Simulation summary

formula; symmetry; system; theory; remark; surface energy [J m⁻²]
Rb2MgHF3 (100) surface; Immm; d_slab = 8.1 Å; r²SCAN+rVV10; -; 0.5
BaMg2Bi2 (101) surface; I4/mmm; d_slab = 8.8 Å; AM05; doubtful: it includes the strain energy of another functional's geometry; 0.5
CdGePAs (010) surface; Cc; d_slab = 4.1 Å; PBEsol; -; 0.5
Hf4GeSi (101) surface; P4/mcc; d_slab = 8.1 Å; PBEsol; -; 2.3
Mn3Si4 (101) surface; I4/mmm; d_slab = 8.5 Å; MACE-MPA-0 (machine-learned potential); -; 1.9
RhPt2Sn4; R-3m; (10-11) surface, 10.9 Å film; mBEEF; doubtful: it includes the strain energy of another functional's geometry; 0.9
Hg3Zn2Te5; I-4m2; (100) surface, 8.9 Å film; r²SCAN; -; 0.2
Mg3Sc4Hf (110) surface; P4/mmm; d_slab = 9.1 Å; PET-MAD-S 1.6 (machine-learned potential); -; 1.2
NiAl2; I4/mmm; (100) surface, 10.0 Å film; PET-MAD-S 1.6 (machine-learned potential); -; 1.7
ScPtNiGa (10-10) surface; P63mc; d_slab = 7.2 Å; MACE-MPA-0 (machine-learned potential); -; 1.7
Ir2CoPt (11-20) surface; R3m; d_slab = 5.4 Å; HSE06; doubtful: it includes the strain energy of another functional's geometry; 2.7
AuPb3 (101) surface; I-42m; d_slab = 8.0 Å; PBEsol; -; 0.5
FeRh4 (101) surface; I4/mmm; d_slab = 7.9 Å; HSE06; "not the ground state; doubtful: it includes the strain energy of another functional's geometry"; 2.3
KLiZnO2; C2/m; (100) surface, 9.3 Å film; r²SCAN; -; 0.7
InAlSe2; I4/mcm; (100) surface, 12.2 Å film; HSE06; doubtful: it includes the strain energy of another functional's geometry; 0.1
FeNi2 (001) surface; Cmcm; d_slab = 8.7 Å; PBEsol; -; 2.7